{"formula": "Fe2SBr2", "sg": "Cmc21", "xc": "r²SCAN+rVV10", "ΔHf [eV/atom]": -0.57}
{"formula": "MnWO4(SeO3)", "sg": "P-3", "xc": "r²SCAN+U+rVV10", "ΔHf [eV/atom]": -1.62}
{"formula": "Ga4O5", "sg": "C2/m", "xc": "r²SCAN", "ΔHf [eV/atom]": -1.90}
{"formula": "Ni2Pd5Cu4Au", "sg": "Pmma", "xc": "r²SCAN", "ΔHf [eV/atom]": -0.08}